Within RPBE//rev-vdW-DF2, CH3C(CH)CH3* dissociation to CH3C(C)CH3* + H* at the (111) surface of iridium (remark: the top lies below the separated reactants or products) is found to have an activation barrier from the adsorbed reactant of -0.01 eV.

the decomposition of surface-bound SiFCH3 to surface-bound CH3 and SiF on silicon-terminated tetragonal WSi2(112) was studied in optB88-vdW//rev-vdW-DF2 (remark: the same calculation in rev-vdW-DF2 missed its lab check), where its activation barrier from the adsorbed reactant equals 1.33 eV.